Crystal, Space group, System, Method, Remark, Quadrupole coupling eQVzz/h of ⁸⁷Sr [MHz], Net spin on the atom (in its Voronoi cell) [electrons]
tetragonal SrTiO3, I4/mcm, "vacancy of Ti, charge -3, spin 1/2, about C1 symmetry, nucleus: Sr with 12 O at 2.44 to 2.97 Å, 2.44 Å from the atom with the most spin, mean of 2 alike", DD-PBE0 on HSE06 geometries, this charge is never the stable one; some of the distortion may be the host's own, -31.1, -0.004